Simulation summary

melt-quenched amorphous InGaZnO4 (quench rate 3 K/ps), O atom (of a hydroxyl; neighbours In at 2.13 Å (which has 6 O), Zn at 2.29 Å (5 O), In at 2.35 Å (6 O); H at 1.002 Å; 1.0 Å from the defect) at interstitial H (charge -1; as a hydroxyl; nearest metals Ga at 2.4 Å, Zn at 2.6 Å, Ga at 2.6 Å, In at 2.7 Å and In at 2.9 Å)
functional: r²SCAN
remark: such values missed their lab check; a learned potential made the glass; metals trap two of the electrons, and in HSE06 such forms are almost never as stable as charge +1; includes a lasting rearrangement of the glass
¹⁷O quadrupolar coupling constant C_Q: -3.09 MHz
electric-field-gradient (EFG) asymmetry η: 0.23

amorphous In-Ga mixed oxide with a molar In-to-Ga ratio of 1:2, O atom (bonded to 3 Ga; 3.30 Å from the defect) at interstitial H (charge +1; as a hydroxyl; nearest metals Ga at 2.5 Å, Ga at 2.5 Å, Ga at 2.7 Å, Ga at 3.3 Å and Ga at 3.5 Å)
functional: LAK on r2SCAN geometries
remark: such values missed their lab check; a learned potential made the glass
¹⁷O quadrupolar coupling constant C_Q: -5.81 MHz

a-InGaZnO (In:Ga:Zn = 1:4:1), O atom (bonded to 1 In and 2 Ga; 3.32 Å from the defect) at an O vacancy (charge +2; the missing O was bonded to 3 Ga; nearest metals Ga at 1.8 Å, Ga at 2.1 Å, Ga at 2.3 Å, In at 2.8 Å and Ga at 3.3 Å)
functional: r²SCAN
remark: such values missed their lab check; a learned potential made the glass; includes a lasting rearrangement of the glass
¹⁷O quadrupolar coupling constant C_Q: 5.31 MHz
electric-field-gradient (EFG) asymmetry η: 0.64

a-InGaZnO (In:Ga:Zn = 3:1:1), O atom (bonded to 2 In and 1 Zn; 2.70 Å from the defect) at an O vacancy holding two H (charge 0; as two H on metals; the missing O was bonded to 3 In and 1 Ga; nearest metals Ga at 1.8 Å, In at 2.3 Å, In at 2.7 Å, In at 2.7 Å and In at 3.4 Å)
functional: r²SCAN
remark: such values missed their lab check; a learned potential made the glass
¹⁷O quadrupolar coupling constant C_Q: 6.00 MHz
electric-field-gradient (EFG) asymmetry η: 0.14

amorphous In-Ga-Zn oxide (In:Ga:Zn = 5:1:6), O atom (bonded to 1 In and 3 Zn; 3.18 Å from the defect) at an O vacancy (charge +2; the missing O was bonded to 2 In and 2 Zn; nearest metals Zn at 1.9 Å, In at 2.2 Å, In at 2.3 Å, Zn at 2.6 Å and Ga at 3.2 Å)
functional: r²SCAN
remark: such values missed their lab check; a learned potential made the glass; the sign means little, as η is near 1
¹⁷O quadrupolar coupling constant C_Q: 2.90 MHz
electric-field-gradient (EFG) asymmetry η: 0.98

a-InGaZnO (In:Ga:Zn = 10:1:1), O atom (bonded to 2 In and 1 Zn; 3.42 Å from the defect) at an O vacancy (charge 0; the missing O was bonded to 3 In; nearest metals In at 1.4 Å, In at 2.1 Å, In at 2.2 Å, In at 3.2 Å and In at 3.6 Å)
functional: r²SCAN
remark: such values missed their lab check; a learned potential made the glass
¹⁷O quadrupolar coupling constant C_Q: 4.34 MHz
electric-field-gradient (EFG) asymmetry η: 0.70

amorphous In-Ga mixed oxide with a molar In-to-Ga ratio of 1:1, O atom (bonded to 1 In and 2 Ga; 3.87 Å from the defect) at an O vacancy holding one H (charge +1; as H on metal; the missing O was bonded to 3 In; nearest metals In at 2.0 Å, In at 2.1 Å, In at 2.5 Å, Ga at 3.2 Å and In at 3.5 Å)
functional: LAK on r2SCAN geometries
remark: such values missed their lab check; a learned potential made the glass
¹⁷O quadrupolar coupling constant C_Q: 3.64 MHz

a-InGaZnO (In:Ga:Zn = 1:3:2), O atom (bonded to 1 In, 1 Ga and 1 Zn; 2.73 Å from the defect) at an O vacancy holding one H (charge -1; as H on metal; the missing O was bonded to 1 In, 1 Ga and 1 Zn; nearest metals Zn at 1.5 Å, Ga at 1.6 Å, In at 2.4 Å, Ga at 3.1 Å and Zn at 3.3 Å)
functional: HSE06 on r2SCAN geometries
remark: such values missed their lab check; a learned potential made the glass; the structure isn't a minimum in HSE06; metals trap two of the electrons, and in HSE06 such forms are almost never as stable as charge +1
¹⁷O quadrupolar coupling constant C_Q: 4.25 MHz

a-InGaZnO (In:Ga:Zn = 2:1:1), O atom (bonded to 3 In and 1 Ga; 3.65 Å from the defect) at an O vacancy holding one H (charge +1; as H on metal; the missing O was bonded to 2 In and 1 Ga; nearest metals In at 2.1 Å, In at 2.1 Å, Ga at 2.8 Å, Zn at 3.7 Å and Ga at 3.9 Å)
functional: LAK on r2SCAN geometries
remark: such values missed their lab check; a learned potential made the glass; includes a lasting rearrangement of the glass
¹⁷O quadrupolar coupling constant C_Q: 3.21 MHz

a-InGaZnO (In:Ga:Zn = 1:2:1), O atom (bonded to 3 Ga; 2.62 Å from the defect) at interstitial H (charge +1; as a hydroxyl; nearest metals Ga at 2.4 Å, Ga at 2.4 Å, Zn at 2.4 Å, Ga at 2.7 Å and Zn at 2.8 Å)
functional: HSE06 on r2SCAN geometries
remark: such values missed their lab check; a learned potential made the glass
¹⁷O quadrupolar coupling constant C_Q: 4.62 MHz

a-InGaZnO (In:Ga:Zn = 1:3:6), O atom (bonded to 1 In, 1 Ga and 2 Zn; 2.54 Å from the defect) at interstitial H (charge -1; as H on metal; nearest metals Ga at 1.6 Å, Ga at 2.3 Å, Zn at 2.6 Å, Zn at 3.1 Å and Zn at 3.3 Å)
functional: r²SCAN
remark: such values missed their lab check; a learned potential made the glass; usually not the lowest form at this charge; the sign means little, as η is near 1
¹⁷O quadrupolar coupling constant C_Q: 2.13 MHz
electric-field-gradient (EFG) asymmetry η: 1

a-InGaZnO (In:Ga:Zn = 3:2:1), O atom (bonded to 3 In; 3.07 Å from the defect) at an O vacancy holding two H (charge 0; as two H on metals; the missing O was bonded to 2 In, 1 Ga and 1 Zn; nearest metals Zn at 1.9 Å, Ga at 2.1 Å, In at 2.5 Å, In at 3.1 Å and In at 3.6 Å)
functional: HSE06 on r2SCAN geometries
remark: such values missed their lab check; a learned potential made the glass
¹⁷O quadrupolar coupling constant C_Q: 4.81 MHz

amorphous In-Zn mixed oxide with a molar In-to-Zn ratio of 1:3, O atom (bonded to 1 In and 2 Zn; to 1 In and 3 Zn without the defect; 3.29 Å from the defect) at interstitial H (charge -1; as a hydroxyl; nearest metals Zn at 2.3 Å, Zn at 2.3 Å, Zn at 2.4 Å, Zn at 2.5 Å and Zn at 2.7 Å)
functional: HSE06 on r2SCAN geometries
remark: such values missed their lab check; a learned potential made the glass; it may ionize in a larger cell; metals trap two of the electrons, and in HSE06 such forms are almost never as stable as charge +1; includes a lasting rearrangement of the glass
¹⁷O quadrupolar coupling constant C_Q: 4.51 MHz

a-InGaZnO (In:Ga:Zn = 3:1:2), O atom (bonded to 1 Ga and 3 Zn; 2.97 Å from the defect) at an O vacancy (charge 0; the missing O was bonded to 1 In, 1 Ga and 2 Zn; nearest metals In at 1.4 Å, Zn at 1.8 Å, Zn at 2.6 Å, Ga at 3.0 Å and Ga at 3.6 Å)
functional: HSE06 on r2SCAN geometries
remark: such values missed their lab check; a learned potential made the glass
¹⁷O quadrupolar coupling constant C_Q: -4.46 MHz

amorphous In-Zn mixed oxide with a molar In-to-Zn ratio of 5:1, O atom (bonded to 3 In and 1 Zn; 2.78 Å from the defect) at an O vacancy holding one H (charge +1; as H on metal; the missing O was bonded to 4 In and 1 Zn; nearest metals Zn at 1.9 Å, In at 2.4 Å, In at 2.6 Å, In at 2.8 Å and In at 2.8 Å)
functional: HSE06 on r2SCAN geometries
remark: such values missed their lab check; a learned potential made the glass
¹⁷O quadrupolar coupling constant C_Q: 1.47 MHz

amorphous In-Ga-Zn oxide (In:Ga:Zn = 4:2:3), O atom (bonded to 3 In; 2.82 Å from the defect) at an O vacancy holding one H (charge +1; as H on metal; the missing O was bonded to 2 In and 1 Ga; nearest metals Ga at 1.6 Å, In at 2.1 Å, In at 2.9 Å, In at 3.1 Å and Ga at 3.2 Å)
functional: LAK on r2SCAN geometries
remark: such values missed their lab check; a learned potential made the glass
¹⁷O quadrupolar coupling constant C_Q: 4.16 MHz